Calculated properties

| formula | case | method | remark | result |
|---|---|---|---|---|
| Zn2SnO4 (P4122) with Si at 3.1×10²¹ cm⁻³ on 25% of Sn sites | periodic neutral impurities, r2SCAN lattice of the undoped host, spin-orbit coupling neglected | LAK on r²SCAN geometries | not checked against measurements | number of free carriers per dopant in the host's bands 0.00 |
| adsorbed W(CO)6 on clean AlN(10-10) | coverage 1.08 per nm², reacted: split into WC6O5 (on Al and N) and O (on Al), 1 C-O bond opened | HSE06-D3//r²SCAN+rVV10 | not checked against measurements; other products may be lower | reactive adsorption energy from the gas (negative if exothermic) -6.31 eV |
| interstitial H atom just below the stepped (211) surface of rhodium | H coverage 9.9 atoms/nm² (7 per cell), most weakly bound atom at its most stable site 2.15–4.3 Å below the surface, the rest staying adsorbed | r²SCAN+rVV10 on rescaled rev-vdW-DF2 geometries | the same calculation in rev-vdW-DF2 missed its lab check on pure metals; the slab may have a lower magnetic state | energy relative to H on the surface 0.75 eV |
| H-terminated Ge(100)-(2×1), one H per dimer atom, after substituting Cl for 6.3 H per nm² | in-plane supercell area: 1.28 nm2 | r²SCAN+rVV10 | from a provisional projection | mean Cl-Ge ICOHP (added Cl bonded to 1 Ge) -6.59 eV; mean Cl-Ge bond order ICOBI (added Cl bonded to 1 Ge) 0.92 |
| orthorhombic (Pca2_1) Hf0.5Zr0.5O2(001) ferroelectric capacitor with Ti-terminated TiN(111) electrodes at zero bias | N = 8 cation planes, ordered alloy, strained rock-salt TiN fitted to the film, atomically sharp single-domain model, polarization referenced to cubic fluorite, Ta replacing the electrode metal in the plane touching the top interface, polarization directed away from the top interface | PBEsol with a finer k-mesh on r²SCAN+rVV10 geometries | the same calculation in HSE06 missed its lab check; the film became distorted at an interface | electron barrier (interface that the polarization points away from) 0.82 eV; electron barrier (interface that the polarization points toward) 0.32 eV; hole barrier (interface that the polarization points away from) 3.19 eV; hole barrier (interface that the polarization points toward) 3.69 eV |
| homogeneous gas reaction in which GaF3 and SnCl4 swap ligands to yield GaClF2 and SnCl3F | - | CCSD(T)//ωB97X-D3(BJ) | not checked against measurements | reaction enthalpy at 298 K -2.4 kJ/mol |
| amorphous Si2N2O with surface concentrations [NH2] = 1.7 nm⁻², [OH] = 3.4 nm⁻² and [NH] = 3.4 nm⁻² | etch step (*NH)(*O)SiF2 + HF(g) + H2O(g) → (*NH)SiF3 + *OH + H2O(g) (HF breaking the Si-O back bond, with H2O as the proton's relay; once the site has reacted with 1 HF), Si centre, initial d(Si–F) = 1.58, 1.60 Å, d(Si–O) = 1.62 Å, d(Si–N) = 1.68 Å, breaking the bond initially 1.62 Å long, 1.18 nm² cell | r²SCAN+rVV10 | one patch of a glass that a learned potential made; one site of one small amorphous model; the saddle covers only a later part of the step; the surface is metastable, as it has a lower form; so low a frequency is only rough | lower bound on the transition state's imaginary frequency 74 cm-1 |
| dissociation of adsorbed SiCl4 into adsorbed SiCl3 and Cl on the Si-terminated C54-TiSi2(111) surface precovered with 8.8 CH3/nm² | periodic surface cell of 1.36 square nanometres | rev-vdW-DF2 | this method missed its lab check on clean surfaces' barriers; the surface itself rearranges; may include a further rebuilding of the surface; the barrier may be too low, as DFT didn't follow the whole path | activation barrier from the adsorbed reactant 1.62 eV; energy of the transition state relative to the gas-phase reactant 1.28 eV |
| amorphous In-Ga oxide (In:Ga = 1:2) | O atom (bonded to 2 Ga; 2.08 Å from the defect) at interstitial H (charge -1; as a hydroxyl; nearest metals Ga at 2.5 Å, In at 2.7 Å, Ga at 3.1 Å, In at 3.2 Å and Ga at 3.2 Å) | DFT (r2SCAN) | such values missed their lab check; a learned potential made the glass; the structure isn't a minimum in HSE06; metals trap two of the electrons, and in HSE06 such forms are almost never as stable as charge +1; includes a lasting rearrangement of the glass | quadrupole coupling C_Q of ¹⁷O 5.15 MHz; field-gradient asymmetry η 0.67 |
| bilayer of α-In2Se3-type Al2Se3 (fourfold side down) in AbBcA CbBaC stacking | stacking sequence read from the bottom up, capital letters denote anions | DFT (LDA) | not checked against measurements; rough, as the gap is nearly or fully closed | valence band maximum relative to the vacuum above -6.626 eV; conduction band minimum relative to the vacuum above -6.580 eV |
| GaN (0001) slab carrying 0.75 F per top Ga | reaction Ga(NMe2)* + F* + HNMe2(g) → Ga(NMe2)2* + HF(g) at a top Ga atom (originally bonded to 3 N and 3 F), in-plane supercell area: 1.40 nm2 | rev-vdW-DF2//r²SCAN+rVV10 | not checked against measurements; a state may be metastable; the polar slab has an unscreened field | reaction energy of the ligand's uptake 0.36 eV |
| hydroxylated monoclinic ZrO2(001) (bridging OH density 7.5 nm⁻²) | band of the O-H stretch of hydrogen-bonded OH bonded to two Zr (the lower in wavenumber of 2 such; one mode per cell) at the reacting site after the step O-H* + MoO2Cl2 → O-MoO2Cl* + HCl, slab model with a cell area of 1.1 nm² | DFT (PBEsol) | such values missed their lab check in r2SCAN+rVV10; the product may have lower forms | harmonic wavenumber 2825 cm-1 |
| Ti_Si at the coincidence-site-lattice interface between Si-terminated NiSi2(111) and O-terminated α-quartz SiO2(0001) | solute on the most compressed Si site, one per 0.88 nm², 7:4 cell match, 19.1° rotation, SiO2 strain 2.4% and 2.4% | DFT (r2SCAN) | not checked against measurements; an idealized interface, with no sites tried inside the SiO2; the partner has distorted | segregation energy from a substitutional site in bulk NiSi2 (negative if bound) -0.42 eV |
| Y2O3 in non-crystalline form | reaction Y-O + HCl → Y-Cl + H-O of one molecule with one Y-O bond, mean value for 3 representative bonds | r²SCAN on r²SCAN+rVV10 geometries | the same calculation in r2SCAN+rVV10 missed its lab check on reaction energies; a learned potential made the glass; the search is unsure in glasses with a metal; at some sites the attacked bond doesn't fully break; at some sites it includes a lasting rearrangement of the glass | reaction energy (from the free gas and the empty glass, negative if favourable) -0.15 eV |
| short-circuited CoSi2(111)/Ga0.67Sc0.33N(0001)/CoSi2(111) capacitor with a wurtzite film and Si-terminated electrodes | 8-cation-plane film, zigzag-chain ordered alloy, fluorite CoSi2 electrodes strained in-plane to match the film, sharp interfaces, single domain | RPBE on r²SCAN+rVV10 geometries | not checked against measurements | out-of-plane electric field in the film (negative if it opposes the polarization) 3.2 MV/cm |
| a-InGaZnO (In:Ga:Zn = 1:4:1) | Ga atom (bonded to 4 O; 3.24 Å from the defect) at interstitial H (charge -1; as H on metal; nearest metals Ga at 1.6 Å, Zn at 1.8 Å, Ga at 2.8 Å, Ga at 2.9 Å and In at 3.1 Å) | HSE06 on r²SCAN geometries | such values missed their lab check; a learned potential made the glass; usually not the lowest form at this charge; includes a lasting rearrangement of the glass; the sign means little, as η is near 1 | quadrupole coupling C_Q of ⁷¹Ga 13.3 MHz |
| NH2/NH-terminated β-Si3N4(0001) (6.0 NH2 nm⁻², 6.0 NH nm⁻²) | band of the scissor of NH2 bonded to Hf (mixed with the scissor of NH2 bonded to Hf and Si; 2 modes per cell) at the reacting site after the step N-H* + N-Hf(NH2)3* → (N)2Hf(NH2)2* + NH3 (earlier: HfCl4 binds at N-H and loses Cl as HCl, then NH3 replaces the grafted group's Cl with NH2, releasing HCl (three times)), slab model with a cell area of 1.5 nm² | r²SCAN+rVV10 | not checked against measurements; the product may have lower forms | infrared intensity (per cell, field normal to the surface) 76 km/mol |
| Al(N(CH3)2)Cp adsorbed on Al-terminated Ni2Al3(10-11) | - | RPBE//rev-vdW-DF2 | the same calculation in rev-vdW-DF2 missed its lab check | formation energy (against Al(s), CH4(g), NH3(g) and H2(g)) 7.89 eV |
| the gas-phase abstraction IrH(PF3)4 + CH3 → Ir(PF3)4 + CH4 | - | PW6B95-D3(BJ)//ωB97X-D3(BJ) | the same calculation in ωB97M-V missed its lab check on transition metals' reaction enthalpies; strong spin-orbit coupling is left out | reaction enthalpy at 298 K -103.7 kJ/mol |
| parallel bilayer of H-WTe2 on ZrS2 in AbC CaC stacking | registry given bottom first, anions in caps, strained to a shared lattice constant a | rev-vdW-DF2 | not checked against measurements; rough, as the gap is nearly or fully closed; sensitive to the choice of valence shells | energy relative to AbC AbA stacking 91.28 meV per unit cell; interlayer spacing between the facing atomic planes 3.738 Å |
| amorphous InGaZnO4 slab bearing 6.9 OH per square nanometer of surface | band of the O-H stretch of hydrogen-bonded OH bonded to two Zn (one mode per cell) at the reacting site before the step O-H* + O-AlCl2* → (O)2AlCl* + HCl (earlier: AlCl3 monomer binds at O-H and loses Cl as HCl), slab model with a cell area of 1.2 nm² | DFT (PBEsol) | one small patch, and a learned potential made the glass; other bonds also changed, which the equation doesn't show | mean length of the stretching bonds 0.988 Å |
| c-AsB | interstitial chlorine (Cl_i) diffusion, path: the lowest for long-range travel, charge -1 | DFT (PBEsol) | not checked against measurements | migration barrier 1.45 eV; migration volume (positive if pressure raises the barrier) -0.9 Å³; slope of the migration barrier with tensile biaxial strain in the (001) plane (minimum over orientations) -32 meV/%; slope of the migration barrier with tensile biaxial strain in the (001) plane (maximum over orientations) 99 meV/%; slope of the migration barrier with tensile strain under uniaxial stress along [110] (minimum over orientations) -35 meV/%; slope of the migration barrier with tensile strain under uniaxial stress along [110] (maximum over orientations) 132 meV/% |
| otherwise H-terminated 3C-SiC(001)-(2×1) surface | reaction H(g) + CH3* → CH4(g) (abstraction by a radical) at a surface Si atom, H adsorbed on a neighbouring Si atom, 1.52 nm² slab cell | r²SCAN+rVV10 | not checked against measurements | reaction energy (from the separated reactants to the separated products) -1.27 eV; reaction energy (from the separated reactants to the adsorbed products, before desorption) -1.37 eV; desorption energy of the gaseous product 0.10 eV |
| thermal ALD of CuAl on Al/Cu-terminated η2-CuAl(001) (axes b < c < a) from Cu(dmap)2, then Al(CH3CH(CH2)CH3)3 | doses: 10 Pa for 2 s then 100 Pa for 10 s, with 5 s purges, dmap: 1-dimethylamino-2-propoxide | a mean-field microkinetic model on optB88-vdW//rev-vdW-DF2 (worse than guessing on published processes) | this model missed its lab check; growth from the precursor alone may be false; the precursor already loosens a ligand as it lands; the model has no sink for the precursor's carbon, so any that stays limits growth; saturation is unsure, as dense layers rebuild the surface; unlimited, CVD-like growth from an endless supply of gas, off the film's composition, with solid C favoured; the amount may depend on the film's assumed reach; the co-reactant alone keeps depositing its own metal; not yet steady | net Al growth per cycle (300 °C) 6600 atoms/nm²; net Cu growth per cycle (300 °C) 24 atoms/nm² |